Cs2Rb2OCl2 in I4/mmm by r2SCAN+rVV10 => electron band mass 0.46 m_0
SrScSb in P4/nmm by r2SCAN+rVV10 => absorptive part of the interband relative permittivity at 0.5 eV 12, absorptive part of the interband relative permittivity at 0.75 eV 13, absorptive part of the interband relative permittivity at 1 eV 12, absorptive part of the interband relative permittivity at 1.25 eV 12, absorptive part of the interband relative permittivity at 1.5 eV 11, absorptive part of the interband relative permittivity at 2 eV 5.5
KCoVS3 in P2_1/m by r²SCAN => occupation n_3p per K atom 6.0, occupied K 3p band center relative to the Fermi level -14.33 eV, occupation n_3d per Co atom 7.6, occupied Co 3d band center relative to the Fermi level -2.65 eV, occupation n_3d per V atom 3.7, occupied V 3d band center relative to the Fermi level -2.49 eV
CaPdAu11 in C2/m by r²SCAN => mean Ca Bader volume 14.2 Å^3, mean Pd Bader volume 15.8 Å^3, mean Au Bader volume 19.7 Å^3
Ca6Sn2NS in Fm-3m by r2SCAN+rVV10 => absorptive part of the interband relative permittivity at 0.5 eV 8.3, absorptive part of the interband relative permittivity at 0.75 eV 3.8, absorptive part of the interband relative permittivity at 1 eV 2.3, absorptive part of the interband relative permittivity at 1.25 eV 1.2, absorptive part of the interband relative permittivity at 1.5 eV 0.62, absorptive part of the interband relative permittivity at 2 eV 4.0
Au8SnSb6 in P-1 by r²SCAN => product of resistivity and electron mean free path along the least favourable axis 33.0 ×10⁻¹⁶ Ω m²
Ca3PtIn5 in P-62m by r²SCAN => DOS at the Fermi level (SOC included) 0.36 per eV per atom
CaPdCuGa in R3m by r²SCAN => occupation n_4d per Pd atom 9.4, occupied Pd 4d band center relative to the Fermi level -3.39 eV, occupation n_3d per Cu atom 9.8, occupied Cu 3d band center relative to the Fermi level -3.11 eV, occupation n_4s per Ga atom 1.4, occupied Ga 4s band center relative to the Fermi level -6.76 eV